{"compound": "yttrium aluminum gallium nitride (YAl2GaN4)", "space_group": "Cmmm, orthorhombic", "system": "+4.5% equibiaxial strain in (010), other strain components zero", "method": "mBJ", "calculated smallest direct gap [eV]": 2.109}
{"compound": "Hf2Si2SeS", "space_group": "P4mm, tetragonal", "system": "+0.5% [001] uniaxial strain", "method": "rev-vdW-DF2", "energy relative to the unstrained cell [meV/atom]": 0.121, "uniaxial stress, positive in tension [GPa]": 0.507}